Calculated properties

HSE06 on r2SCAN geometries predicts that an O atom (bonded to 2 In, 1 Ga and 1 Zn; 3.14 Å from the defect) at an O vacancy (charge 0; the missing O was bonded to 2 In, 1 Ga and 1 Zn; nearest metals In at 2.0 Å, In at 2.1 Å, Ga at 2.4 Å, Zn at 2.4 Å and In at 3.2 Å) in InGaZnO4 in the amorphous state (remark: such values missed their lab check; a learned potential made the glass) has a ¹⁷O NMR quadrupolar coupling parameter C_Q of 2.73 MHz.